DFT results

We ran DFT-r2SCAN on a near-interfacial O atom occupying one C site in a stack of SiO2 on the polar planes of 4H-SiC (SiC side of interface 1 between Si-face 4H-SiC(0001) and SiO2, depth 0.5 Å, site with bonds to 4 Si) (remark: one site in one model; its depth differs with its charge; the same calculation in HSE06 missed its lab check) and found that its transition level above valence band of 4H-SiC (+2/+1) is 1.06 eV and its transition level above valence band of 4H-SiC (+1/0) is 1.64 eV.